First-principles data

Al2O3 on Al0.25Ga0.75N(0001), O atom (bonded to 3 Al at 1.76 to 2.04 Å; 2.1 Å from the defect's centre; 3.1 Å into the amorphous Al2O3 from the interface at the Ga face (0001) of Al0.25Ga0.75N) at an O vacancy (charge +2; 3.6 Å into the amorphous Al2O3 from the interface at the Ga face (0001) of Al0.25Ga0.75N) in a stack
functional: HSE06 ΔSCF
remark: atoms' shifts narrowly missed their lab check; one small model of the interface; the glass has partly ordered; includes a wider rearrangement of the stack
defect-induced shift in the O 1s binding energy of the same atom: 1.04 eV

a-Al2O3/a-InGaZn4O7 stack, O atom (bonded to 1 H at 0.96 Å, 1 Al at 1.90 Å and 1 In at 2.26 Å; bonded to the added H; 1.2 Å into the amorphous Al2O3 from the interface) at an O vacancy with added 2 H (charge +2; 0.1 Å into the amorphous Al2O3 from the interface) in a stack
functional: HSE06 ΔSCF
remark: atoms' shifts narrowly missed their lab check; one small model of the interface; includes a wider rearrangement of the stack; atoms move off their sites
O 1s XPS peak shift toward higher binding energy from the average position inside the amorphous Al2O3 before the defect is introduced: 1.58 eV

amorphous gallium-zinc oxide (2:1 Ga:Zn), O atom (neighbours Ga at 1.80 Å (which has 4 O), Ga at 1.81 Å (4 O), Zn at 1.94 Å (4 O); 2.79 Å from the defect) at an O vacancy (charge +2; the missing O was bonded to 2 Ga and 1 Zn; nearest metals Zn at 2.2 Å, Ga at 2.7 Å, Ga at 3.3 Å, Ga at 3.5 Å and Zn at 3.5 Å)
functional: HSE06 ΔSCF on r2SCAN geometries
remark: not checked against measurements; a learned potential made the glass; without the cell's charged background, about 0.2 eV higher per unit of positive charge
O 1s BE shift vs. mean O BE of the defect-free film: 0.40 eV

amorphous In-Zn oxide (In:Zn = 2:1), O atom (neighbours Zn at 1.90 Å (which has 5 O), In at 2.09 Å (5 O), In at 2.13 Å (6 O), In at 2.25 Å (6 O)), defect-free, quenched sample 6
functional: LAK ΔSCF on r2SCAN geometries
remark: not checked against measurements; a learned potential made the glass
O 1s BE shift vs. mean O BE of the defect-free film: -0.16 eV

amorphous HfO2 on amorphous In3GaZn2O8, O atom (bonded to 4 Hf at 2.03 to 2.42 Å; 4.8 Å into the amorphous HfO2 from the interface) in a stack
functional: PBEsol ΔSCF on HSE06 geometries
remark: atoms' shifts narrowly missed their lab check; one small model of the interface
O 1s CLS vs. mean BE inside a-HfO2: 0.23 eV
initial-state ΔBE(O 1s) vs. mean line in the a-HfO2 interior: 0.28 eV
O 1s final-state shift vs. the mean BE inside the a-HfO2 layer: -0.05 eV

HZO (HfZrO4) (space group Pc), hydrogen–yttrium complex (H_{i}–Y_{Hf}), polar orthorhombic phase, Hf and Zr in alternate (001) planes, charge 0, atom: O with 1 H at 0.98 Å, 1 Hf at 2.13 Å, 1 Zr at 2.31 Å and 1 Y at 2.34 Å, 1.0 Å from the defect
functional: r2SCAN ΔSCF
remark: such values missed their lab check
oxygen 1s core-electron binding energy minus its value at the same site in the defect-free lattice: 2.28 eV
ΔEB(O 1s) relative to the perfect-crystal O site average: 2.06 eV
O 1s BE shift due to initial-state effects, relative to the same lattice site in the pristine bulk: 1.51 eV
ΔEB(O 1s) due to final-state effects (vs. the same site in the pristine host): 0.77 eV

a-InGaZnO (In:Ga:Zn = 4:2:3), O atom (neighbours Ga at 2.04 Å (which has 5 O), Zn at 2.06 Å (4 O), In at 2.11 Å (4 O), In at 2.26 Å (6 O); 2.77 Å from the defect) at an O vacancy (charge +2; the missing O was bonded to 1 In, 1 Ga and 1 Zn; nearest metals In at 2.3 Å, Zn at 2.7 Å, Zn at 2.7 Å, Ga at 3.2 Å and Ga at 3.4 Å)
functional: r2SCAN ΔSCF
remark: not checked against measurements; a learned potential made the glass; includes a lasting rearrangement of the glass; without the cell's charged background, about 0.2 eV higher per unit of positive charge
O 1s BE shift vs. mean O BE of the defect-free film: 0.14 eV

a-InGaZnO (In:Ga:Zn = 1:3:6), O atom (neighbours Ga at 1.86 Å (which has 5 O), Zn at 1.87 Å (4 O), Zn at 1.91 Å (4 O); 2.98 Å from the defect) at an O vacancy (charge +2; the missing O was bonded to 1 Ga and 3 Zn; nearest metals Zn at 1.7 Å, Ga at 2.3 Å, Ga at 2.6 Å, Zn at 2.8 Å and Zn at 2.8 Å)
functional: r2SCAN ΔSCF
remark: not checked against measurements; a learned potential made the glass; includes a lasting rearrangement of the glass; without the cell's charged background, about 0.2 eV higher per unit of positive charge
O 1s BE shift vs. mean O BE of the defect-free film: -0.44 eV

α-cristobalite SiO2(101) with 4.9 single silanols per nm², O atom (in C4H9O2Sb; bonded to C and Sb; accepting an H bond from O; one of 2 alike) of the adsorbed product of the step O-Sb(OEt)2* + H → O-Sb(OEt)(OCHMe)* + H2 (earlier: Sb(OEt)3 binds at O-H and loses OEt as EtOH), coverage 0.61 per nm²
functional: PBEsol ΔSCF on r2SCAN+rVV10 geometries
remark: not checked against measurements; the product may have lower forms; less sure, as electrons probably drifted into a level that the hole pulls down
core-level O 1s binding-energy shift (relative to O bonded to C and Sb in gaseous Sb(OEt)3): 0.21 eV

a-Ta2O5 with OH coverage of 4.7 nm⁻², O atom (in C7H12NOZr; bonded to H and Zr; accepting an H bond from O) of the adsorbed product of the step O-Zr(C5H5)(NMe2)2* + H2O → O-Zr(C5H5)(NMe2)(OH)* + HNMe2 (earlier: ZrCp(NMe2)3 binds at O-H and loses NMe2 as HNMe2), coverage 0.79 per nm²
functional: HSE06 ΔSCF on r2SCAN+rVV10 geometries
remark: not checked against measurements; one small patch, and a learned potential made the glass; the surface is metastable, as it has a lower form; the product may have lower forms
O 1s binding energy shift relative to O bonded to 2 H in gas-phase H2O: -3.43 eV

amorphous In-Ga oxide (In:Ga = 1:1), O atom (neighbours Ga at 1.92 Å (which has 5 O), Ga at 2.05 Å (4 O), In at 2.19 Å (6 O), In at 2.21 Å (4 O); 2.43 Å from the defect) at an O vacancy holding one H (charge +1; as H on metal; the missing O was bonded to 1 In and 2 Ga; nearest metals Ga at 1.6 Å, In at 2.1 Å, Ga at 2.1 Å, In at 3.5 Å and Ga at 3.7 Å)
functional: r2SCAN ΔSCF
remark: not checked against measurements; a learned potential made the glass; without the cell's charged background, about 0.2 eV higher per unit of positive charge
O 1s BE shift vs. mean O BE of the defect-free film: 0.40 eV

a-HfO2/a-InGa3Zn2O8 stack, O atom (bonded to 3 Ga at 1.93 to 2.04 Å; 3.7 Å from the defect's centre; 4.0 Å into the amorphous InGa3Zn2O8 from the other interface) at an O vacancy with added 2 H (charge +4; 6.2 Å into the amorphous InGa3Zn2O8 from the interface) in a stack
functional: HSE06 ΔSCF
remark: atoms' shifts narrowly missed their lab check; one small model of the interface; includes a wider rearrangement of the stack; atoms move off their sites; the passivant doesn't stay bonded at the defect
O 1s XPS peak shift toward higher binding energy from the average position inside the amorphous InGa3Zn2O8 before the defect is introduced: 0.32 eV

a-In2O3, O atom (neighbours In at 2.15 Å (which has 6 O), In at 2.16 Å (5 O), In at 2.19 Å (5 O), In at 2.33 Å (4 O); 2.47 Å from the defect) at an O vacancy holding two H (charge 0; as two H on metals; the missing O was bonded to 4 In; nearest metals In at 2.0 Å, In at 2.2 Å, In at 2.3 Å, In at 2.4 Å and In at 3.3 Å)
functional: r2SCAN ΔSCF
remark: not checked against measurements; a learned potential made the glass
O 1s BE shift vs. mean O BE of the defect-free film: 0.00 eV

a-HfO2/a-Al2O3 stack, O atom (bonded to 1 Al at 1.95 Å and 3 Hf at 2.15 to 2.25 Å; 4.5 Å from the defect's centre; 1.2 Å into the amorphous HfO2 from the interface) at interstitial H (charge -1; 3.5 Å into the amorphous HfO2 from the interface) in a stack
functional: r2SCAN ΔSCF on HSE06 geometries
remark: atoms' shifts narrowly missed their lab check; one small model of the interface; includes a wider rearrangement of the stack
defect-induced shift in the O 1s binding energy of the same atom: -0.16 eV

SiO2/Si(001) stack, O atom (bonded to 1 C at 1.42 Å and 1 Si at 1.61 Å with an angle of 121°; bonded to the added C; 3.9 Å into the amorphous SiO2 from the interface) at an O dangling bond (backed by one Si) with added CH3 (charge 0; 4.8 Å into the amorphous SiO2 from the interface) in a stack
functional: HSE06 ΔSCF
remark: atoms' shifts narrowly missed their lab check; one small model of the interface
defect-induced shift in the O 1s binding energy of the same atom: -0.19 eV

SiO2 on 4H-SiC(1-100), O atom (bonded to 2 Si at 1.64 Å with an angle of 137°; 3.6 Å from the defect's centre; 4.7 Å into the amorphous SiO2 from the other interface) at interstitial C (charge 0; 5.7 Å into the amorphous SiO2 from the interface) in a stack
functional: HSE06 ΔSCF
remark: atoms' shifts narrowly missed their lab check; one small model of the interface
O 1s XPS peak shift toward higher binding energy from the average position inside the amorphous SiO2 before the defect is introduced: 0.12 eV

Al2O3 on In0.5Ga0.5As(001) (cation-term.), O atom (bonded to 3 Al at 1.75 to 1.86 Å; 1.6 Å from the defect's centre; 2.2 Å into the amorphous Al2O3 from the interface) at an O vacancy (charge 0; 1.7 Å into the amorphous Al2O3 from the interface) in a stack
functional: PBEsol ΔSCF on HSE06 geometries
remark: atoms' shifts narrowly missed their lab check; one small model of the interface; the alloy is an ordered stand-in; includes a wider rearrangement of the stack; its carriers may lie in a trap of the stack's own
defect-induced shift in the O 1s binding energy of the same atom: 2.32 eV
initial-state part of the defect-induced O 1s BE shift (same atom, with vs. without the defect): 1.98 eV
final-state term of ΔEB(O 1s) relative to the same atom in the defect-free model: 0.34 eV

monoclinic HfO2 (space group P21/c), C on O's site next to Ca on Hf's site, charge +2, on the O site with 3 Hf at 2.04 to 2.14 Å, atom: O with 1 C at 1.30 Å, 1 Ca at 2.35 Å and 2 Hf at 2.40 to 2.72 Å, 1.3 Å from the defect
functional: PBEsol ΔSCF on r2SCAN geometries
remark: such values missed their lab check
oxygen 1s core-electron binding energy minus its value at the same site in the defect-free lattice: 2.73 eV
ΔEB(O 1s) relative to the perfect-crystal O site average: 2.49 eV

a-InGaZnO (In:Ga:Zn = 2:3:1), O atom (of a hydroxyl; neighbours Ga at 1.93 Å (which has 5 O), In at 2.14 Å (6 O); H at 0.977 Å; 0.98 Å from the defect) at interstitial H (charge -1; as a hydroxyl; nearest metals In at 2.6 Å, Ga at 2.6 Å, In at 2.7 Å, Ga at 2.8 Å and In at 2.8 Å)
functional: HSE06 ΔSCF on r2SCAN geometries
remark: a learned potential made the glass; metals trap two of the electrons, and in HSE06 such forms are almost never as stable as charge +1; includes a lasting rearrangement of the glass; without the cell's charged background, about 0.2 eV higher per unit of positive charge
O 1s BE shift vs. mean O BE of the defect-free film: 0.39 eV

alpha-alumina (space group R-3c), hydrogen–hafnium complex (H_{i}–Hf_{Al}), charge -2, atom: O with 2 Al at 1.75 to 1.79 Å and 1 Hf at 2.10 Å, 2.1 Å from the defect
functional: r2SCAN ΔSCF
remark: such values missed their lab check
O 1s BE shift vs. pristine crystal: -2.01 eV
initial-state O 1s binding-energy shift with respect to the pristine crystal: -1.73 eV
final-state relaxation contribution to the O 1s BE shift from the perfect-lattice value: -0.28 eV

a-InGaZnO (In:Ga:Zn = 1:2:1), O atom (of a hydroxyl; neighbours Zn at 2.06 Å (which has 4 O), In at 2.20 Å (6 O), In at 2.32 Å (6 O); H at 0.983 Å; 0.98 Å from the defect) at interstitial H (charge +1; as a hydroxyl; nearest metals Zn at 2.4 Å, Ga at 2.4 Å, In at 2.6 Å, In at 2.6 Å and In at 2.7 Å)
functional: LAK ΔSCF on r2SCAN geometries
remark: a learned potential made the glass; without the cell's charged background, about 0.2 eV higher per unit of positive charge
O 1s BE shift vs. mean O BE of the defect-free film: 1.59 eV

amorphous gallium-zinc oxide (1:1 Ga:Zn), O atom (neighbours Zn at 1.88 Å (which has 4 O), Ga at 1.88 Å (4 O), Zn at 2.07 Å (3 O), Zn at 2.25 Å (4 O); 2.67 Å from the defect) at interstitial H (charge -1; as H on metal; nearest metals Zn at 1.6 Å, Zn at 1.8 Å, Ga at 2.9 Å, Zn at 3.2 Å and Zn at 3.3 Å)
functional: r2SCAN ΔSCF
remark: not checked against measurements; a learned potential made the glass; usually not the lowest form at this charge; without the cell's charged background, about 0.2 eV higher per unit of positive charge
O 1s BE shift vs. mean O BE of the defect-free film: -0.42 eV

surface-hydroxylated anatase TiO2(001) (4.7 OH_t/nm²), O atom (in C12H21O2Ti; bonded to C and Ti; accepting an H bond from O; one of 2 alike) of the adsorbed product of the step O-H* + Ti(C5Me5)(OMe)3 → O-Ti(C5Me5)(OMe)2* + MeOH, coverage 0.78 per nm²
functional: HSE06 ΔSCF on r2SCAN+rVV10 geometries
remark: not checked against measurements; the real surface's full reconstruction is left out; the product may have lower forms
core-level O 1s binding-energy shift (relative to O bonded to C and Ti in gaseous Ti(C5Me5)(OMe)3): 0.19 eV

amorphous gallium-zinc oxide (1:2 Ga:Zn), O atom (of those within 4 Å) whose 1s level changes most at an O vacancy holding one H (charge +1)
functional: r2SCAN ΔSCF
remark: not checked against measurements; a learned potential made the glass; without the cell's charged background, about 0.2 eV higher per unit of positive charge; some sites include a lasting rearrangement of the glass
mean O 1s core-level binding-energy shift over 21 sites (relative to the O mean in the defect-free film): 0.21 eV
O 1s core-level binding energy shift relative to the O average in the defect-free film (minimum over 21 sites): -0.63 eV
O 1s binding energy minus its mean over O atoms in the defect-free film, highest of 21 sites: 0.92 eV
average O 1s BE shift for the 5 sites with 1 Ga and 2 Zn nearest neighbors (vs. the O mean in the defect-free film): -0.03 eV
average O 1s BE shift for the 10 sites with 1 Ga and 3 Zn nearest neighbors (vs. the O mean in the defect-free film): 0.23 eV

amorphous InGaZnO4 of low density (5.24 g/cm³), O atom (neighbours Ga at 1.83 Å (which has 4 O), In at 2.06 Å (5 O), In at 2.08 Å (6 O); 2.65 Å from the defect) at an O vacancy holding one H (charge -1; as H on metal; the missing O was bonded to 1 In, 1 Ga and 1 Zn; nearest metals Ga at 1.5 Å, Zn at 1.7 Å, In at 2.3 Å, Zn at 3.0 Å and Zn at 3.3 Å)
functional: LAK ΔSCF on r2SCAN geometries
remark: not checked against measurements; a learned potential made the glass; it may ionize in a larger cell; metals trap two of the electrons, and in HSE06 such forms are almost never as stable as charge +1; without the cell's charged background, about 0.2 eV higher per unit of positive charge
O 1s BE shift vs. mean O BE of the defect-free film: 0.11 eV

amorphous indium-gallium oxide (1:2 In:Ga), O atom (of a hydroxyl; neighbours Ga at 1.92 Å (which has 4 O), Ga at 2.13 Å (5 O), In at 2.42 Å (6 O); H at 0.991 Å; 0.99 Å from the defect) at interstitial H (charge -1; as a hydroxyl; nearest metals Ga at 2.4 Å, Ga at 2.5 Å, Ga at 2.6 Å, Ga at 2.6 Å and In at 2.8 Å)
functional: LAK ΔSCF on r2SCAN geometries
remark: a learned potential made the glass; metals trap two of the electrons, and in HSE06 such forms are almost never as stable as charge +1; includes a lasting rearrangement of the glass; without the cell's charged background, about 0.2 eV higher per unit of positive charge
O 1s BE shift vs. mean O BE of the defect-free film: 0.56 eV

amorphous gallium-zinc oxide (5:1 Ga:Zn), O atom (neighbours Ga at 1.85 Å (which has 5 O), Ga at 1.87 Å (4 O), Ga at 2.02 Å (5 O); 1.45 Å from the defect) at an O vacancy (charge +2; the missing O was bonded to 3 Ga; nearest metals Ga at 1.8 Å, Ga at 2.0 Å, Ga at 2.4 Å, Ga at 3.2 Å and Ga at 3.2 Å)
functional: LAK ΔSCF on r2SCAN geometries
remark: not checked against measurements; a learned potential made the glass; without the cell's charged background, about 0.2 eV higher per unit of positive charge
O 1s BE shift vs. mean O BE of the defect-free film: 0.24 eV

amorphous indium-zinc oxide (1:3 In:Zn), O atom (neighbours Zn at 1.92 Å (which has 4 O), Zn at 1.94 Å (5 O), In at 2.12 Å (5 O), In at 2.23 Å (6 O)), defect-free, quenched sample 7
functional: r2SCAN ΔSCF
remark: not checked against measurements; a learned potential made the glass
O 1s BE shift vs. mean O BE of the defect-free film: 0.18 eV

a-InGaZnO (In:Ga:Zn = 2:1:1), O atom (neighbours Zn at 1.90 Å (which has 3 O), In at 2.11 Å (6 O), In at 2.16 Å (3 O); 2.75 Å from the defect) at an O vacancy with one H 2.3 Å away (charge -1; as H on metal; the missing O was bonded to 1 In, 1 Ga and 1 Zn; the metals nearest to the vacant site are Ga at 1.6 Å, In at 1.8 Å, Zn at 2.6 Å, Zn at 2.9 Å and Ga at 3.4 Å)
functional: LAK ΔSCF on r2SCAN geometries
remark: not checked against measurements; a learned potential made the glass; metals trap two of the electrons, and in HSE06 such forms are almost never as stable as charge +1; without the cell's charged background, about 0.2 eV higher per unit of positive charge
O 1s BE shift vs. mean O BE of the defect-free film: -0.94 eV

HfO2/SiO2 on Si0.5Ge0.5(001) strained to Si, O atom (bonded to 2 Si at 1.61 to 1.65 Å with an angle of 148°; 2.2 Å from the defect's centre; 1.1 Å into the amorphous SiO2 from the Si0.5Ge0.5/SiO2 interface at the channel's upper face) at an O vacancy (charge 0; 0.1 Å into the amorphous SiO2 from the Si0.5Ge0.5/SiO2 interface at the channel's upper face) in a stack
functional: r2SCAN ΔSCF on HSE06 geometries
remark: atoms' shifts narrowly missed their lab check; one small model of the interface; the alloy is an ordered stand-in
defect-induced shift in the O 1s binding energy of the same atom: -0.10 eV

HfO2/Si(001) stack, O atom (bonded to 3 Hf at 2.03 to 2.14 Å; 2.8 Å from the defect's centre; 7.2 Å into the amorphous HfO2 from the interface) at an O vacancy (charge 0; 6.6 Å into the amorphous HfO2 from the interface) in a stack
functional: PBEsol ΔSCF on HSE06 geometries
remark: atoms' shifts narrowly missed their lab check; one small model of the interface
O 1s XPS peak shift toward higher binding energy from the average position inside the amorphous HfO2 before the defect is introduced: -0.27 eV
O 1s binding energy shift due to initial-state effects, relative to the line averaged over the interior of the amorphous HfO2 before the defect is introduced: -0.14 eV
final-state relaxation component of the oxygen 1s photoemission shift from the average line inside the amorphous HfO2 before the defect is introduced: -0.13 eV

a-InGaZnO (In:Ga:Zn = 2:2:1), hydroxyl's O at interstitial H (charge -1; with two electrons trapped on metals)
functional: HSE06 ΔSCF on r2SCAN geometries
remark: a learned potential made the glass; without the cell's charged background, about 0.2 eV higher per unit of positive charge; some sites may ionize in a larger cell; some sites aren't minima in HSE06; some sites include a lasting rearrangement of the glass; most sites are probably less stable than at charge +1
mean O 1s core-level binding-energy shift over 33 sites (relative to the O mean in the defect-free film): 0.97 eV
O 1s core-level binding energy shift relative to the O average in the defect-free film (minimum over 33 sites): 0.01 eV
O 1s binding energy minus its mean over O atoms in the defect-free film, highest of 33 sites: 2.20 eV
mean O 1s binding energy of the 5 sites bound to 2 In minus that of all O atoms in the defect-free film: 0.50 eV